Formula  Symmetry  Theory  Modulus of rigidity (G) [GPa]  Modulus of elasticity in tension [GPa]
Ca$_8$Mn$_3$N$_8$  C2/m  DFT (r2SCAN)  46  116
BaSn2  P-3m1  r²SCAN+rVV10  23  57
In16OsNb15O48  R3  r²SCAN+rVV10  24  62
IrGe$_{32}$Si$_{31}$  P$\bar{4}$3m  DFT (r2SCAN)  54  134
Sr$_3$Ti$_3$O$_8$  C2/m  DFT (r2SCAN)  83  211
Y$_6$Al$_3$O  Cmc2$_1$  r²SCAN+rVV10  29  75
LiTc$_3$As$_2$  C2/m  DFT (r2SCAN)  43  105
Co2FeO4  Imma  r²SCAN+U  75  197
Fe$_2$CoPdPt$_4$  P4mm  DFT (r2SCAN)  86  228
Ba$_2$Mg$_3$In$_5$  P$\bar{4}$m2  DFT (r2SCAN)  26  63
LaPdSi3  I4mm  DFT (r2SCAN)  58  149
magnesium ditantalate  Pbcn  DFT (r2SCAN)  84  213